Mg3RuPd2InGe2 [Amm2] was studied in optB88-vdW (remark: doubtful: it includes the strain energy of another functional's geometry), where its ΔHf equals -0.4 eV atom⁻¹. CuLa2Sn6 [Amm2, orthorhombic] was studied in LDA (remark: doubtful: it includes the strain energy of another functional's geometry), where its ΔHf equals -0.5 eV atom⁻¹. Ba2H3In3Sn3Sr [R3, rhombohedral] was studied in PBEsol, where its ΔHf equals -0.5 eV atom⁻¹. CdHg2STe2 [Imm2, orthorhombic] was studied in SCAN+rVV10 (remark: doubtful: it includes the strain energy of another functional's geometry), where its ΔHf equals -0.3 eV atom⁻¹. Within SevenNet-0 (machine-learned potential), Ga2AlAs3 [F222] is found to have a ΔHf of 0.0 eV atom⁻¹. TiAuAl2 [P4/mmm] was studied in r2SCAN, where its ΔHf equals -0.5 eV atom⁻¹. Ag4BaSb2 [P4_2/mnm, tetragonal] was studied in vdW-DF2 (remark: doubtful: it includes the strain energy of another functional's geometry), where its ΔHf equals -0.2 eV atom⁻¹. Al4Mo2Sc [I4/mmm, tetragonal] was studied in LDA (remark: doubtful: it includes the strain energy of another functional's geometry), where its ΔHf equals -0.4 eV atom⁻¹. Within PET-OMat-S (machine-learned potential), Ir7Rh3 [C2/m] is found to have a ΔHf of 0.0 eV atom⁻¹. ordered Mg0.25Hg0.75S0.25Te0.75 [Pm, monoclinic] was studied in PBEsol+D3(BJ) (remark: doubtful: it includes the strain energy of another functional's geometry), where its ΔHf equals -0.3 eV atom⁻¹. PbPt6Sb3Zn2 [Pm, monoclinic] was studied in PBEsol, where its ΔHf equals -0.4 eV atom⁻¹. Within r2SCAN+SOC, Ag7Au2 [P-62m, hexagonal] (remark: doubtful: it includes the strain energy of another functional's geometry) is found to have a ΔHf of 0.0 eV atom⁻¹. Within r2SCAN+rVV10, a sheet of WTe2 [Pmn21] (1 layer) is found to have a ΔHf of 0.0 eV atom⁻¹. Within r2SCAN, ordered Ba0.5Sr0.5LiBiTe3 [Pm, monoclinic] is found to have a ΔHf of -1.1 eV atom⁻¹. Within MACE-MPA-0 (machine-learned potential), Ru5TaTi4 [P4/mmm, tetragonal] is found to have a ΔHf of -0.7 eV atom⁻¹. Within HSE06, EuGe4In2Ir4 [I-42m, tetragonal] (remark: doubtful: it includes the strain energy of another functional's geometry) is found to have a ΔHf of -0.6 eV atom⁻¹. Within MS-B86bl, Ag5MgSr [I-4m2, tetragonal] (remark: doubtful: it includes the strain energy of another functional's geometry) is found to have a ΔHf of -0.2 eV atom⁻¹. Ni3PtSi4 [Pm] was studied in r2SCAN, where its ΔHf equals -0.5 eV atom⁻¹. MgPb3S2SeTe [I4mm, tetragonal] was studied in PBEsol, where its ΔHf equals -0.6 eV atom⁻¹. WRh3 [Pm-3m] was studied in vdW-DF3-opt2 (remark: doubtful: it includes the strain energy of another functional's geometry), where its ΔHf equals -0.2 eV atom⁻¹. Within OFR2, Ga2GeO5 [C2/c] (remark: doubtful: it includes the strain energy of another functional's geometry) is found to have a ΔHf of -1.8 eV atom⁻¹. Within r2SCAN, LaSeSrTe [R3m, rhombohedral] is found to have a ΔHf of -2.1 eV atom⁻¹. KHTe [P1] was studied in PBEsol, where its ΔHf equals -0.5 eV atom⁻¹. Within PBEsol, Ag2STe2 [C2/m, monoclinic] is found to have a ΔHf of 0.0 eV atom⁻¹.